First-principles data

With OFR2, we obtain for Sc2Pt6B [Fm-3m] a formation enthalpy of -0.96 eV/atom.